Simulation summary

According to r2SCAN, a P-site vacancy close to the Al2O3/InP(001) interface (In-terminated substrate) (depth 2.0 Å into InP from interface 1 (top cation-terminated InP(001)/Al2O3 interface), bonded to 4 In) (remark: one site in one model; includes a wider rearrangement of the stack; not converged with the cell's size; a charge may be bound only by the small cell; the same calculation in HSE06 missed its lab check) has an E(0/-1) − E_V, with E_V of InP of 0.99 eV.